First-principles data

Task: estimate the PBEsol result for BaMgO2 (space group P4/nmm).
Answer: static permittivity 22.3

Task: estimate the PBEsol result for InAlN$_2$ (space group P$\bar{4}$m2, No. 115) (at 6 GPa) (remark: doubtful).
Answer: static permittivity 10.4

Q: What does r2SCAN give for CaGaH$_5$ (space group P2$_1$, No. 4)?
A: The static permittivity is 19.1.

Task: estimate the r2SCAN result for K2CaI4 (space group C2/m).
Answer: static permittivity 6.6

Task: estimate the PBEsol result for Li$_7$TaO$_6$ (space group R3, No. 146) (-0.75% biaxial strain in the (11-20) plane).
Answer: static permittivity 12.6

Task: estimate the r2SCAN+D3(BJ)-ATM result for Ba$_2$CuO$_2$F (space group R$\bar{3}$m, No. 166) (+1% biaxial strain in the (0001) plane).
Answer: static permittivity 11.3

Task: estimate the r2SCAN result for K$_3$HCl$_2$ (space group P$\bar{3}$m1, No. 164) (-1.5% uniaxial strain along [11-20]).
Answer: static permittivity 5.6

Task: estimate the PBEsol result for ScTaO$_4$ (space group P2$_1$/c, No. 14).
Answer: static permittivity 61.5